With PBE0-D3(BJ), we obtain for the gas-phase reaction GaI2 → GaI + I a Ga-I bond length to the leaving ligand in the reactant of 2.529 Å, a cumulative Wiberg-Mayer bond order of the leaving ligand to the remaining fragment of 1.16, a relaxed force constant of the breaking bond of 128 N/m, a Bader charge of the leaving ligand in the reactant of -0.38 e and a vertical electronic dissociation energy (unrelaxed fragments) of 142 kJ/mol. With rev-vdW-DF2 on r2SCAN+rVV10 geometries, we obtain for one Cs atom on defect-free freestanding single-layer 1T-HfSe2 (remark: the same calculation in r2SCAN+rVV10 missed its lab check; may not be converged) a saddle-point energy for passing through, measured from the free-atom limit of 4.28 eV. Calculations on the dissociation of PtF3 into PtF2 and F in the gas phase with CCSD(T)//ωB97X-D3(BJ) (remark: not checked against measurements) yield a bond dissociation energy (BDE) at 0 K of 2.17 eV. With scalar-relativistic r2SCAN, we obtain for the Mo–Cd pair (neutral atoms, isolated) (lowest electronic state found) a HOMO eigenvalue at an interatomic distance of 0.35 Å of -4.75 eV, a HOMO eigenvalue at an interatomic distance of 0.4 Å of -4.13 eV, a HOMO eigenvalue at an interatomic distance of 0.45 Å of -4.11 eV, a HOMO eigenvalue at an interatomic distance of 0.5 Å of -5.03 eV, a HOMO eigenvalue at an interatomic distance of 0.6 Å of -4.17 eV and a HOMO eigenvalue at an interatomic distance of 0.7 Å of -3.31 eV. Calculations on a native O interstitial adjacent to Si on the Zr site in monoclinic zirconium dioxide (P2_1/c, monoclinic) (charge 0, atom: Zr with 8 O at 2.07 to 2.44 Å, 2.4 Å from the defect) with r2SCAN ΔSCF (remark: such values missed their lab check, which had only other elements) yield a ΔBE(Zr 3d) vs. defect-free bulk of -0.02 eV, an initial-state contribution to the Zr 3d core-level shift relative to the perfect crystal of 0.04 eV and a final-state term of the Zr 3d CLS (referenced to the defect-free bulk) of -0.06 eV. With ωB97M-V/SMD//B3LYP-D4, we obtain for the aqueous cleavage of the Si-O bond of Si(OH)F2-OSi(OH)3 (a cluster model of SiO2) by water (3 further explicit waters, in pure water, associative path) (remark: this method missed its lab check) a contribution of the gas-phase electronic energy to Δ‡G at T = 25 °C of 61.2 kJ/mol, a continuum solvation contribution to ΔG‡ at 25 °C of -30.0 kJ/mol, a zero-point correction to the Gibbs free energy barrier at 25 °C of -1.6 kJ/mol, a thermal enthalpy contribution to ΔG‡ at 25 °C of -5.7 kJ/mol and a −TΔS‡ at 25 °C of 13.5 kJ/mol. With r2SCAN+rVV10, we obtain for strontium- and zirconium-codoped wurtzite GaN, with 8.33% and 8.33% of cation sites occupied, respectively (stress-free, one quasi-random Ga40Sr4Zr4N48 cell, lowest unconstrained path found for polarization reversal in 48 formula units) (remark: not checked against measurements) a polarization switching barrier of 93.4 meV per formula unit. Calculations on the gas-phase ion-pair formation e⁻ + Se(SiMe3)F → Se(SiMe3)⁺ + F⁻ + e⁻ with B2GP-PLYP-D3(BJ)//ωB97X-D3(BJ) (remark: not checked against measurements) yield a thermodynamic threshold (T = 0 K) of 8.29 eV.